Computed values

At the r2SCAN level, CoPtNi₃Al₅ (I4mm, #107) (+1.5% (001) biaxial strain) shows a strain normal to the (001) plane of -2.486 %.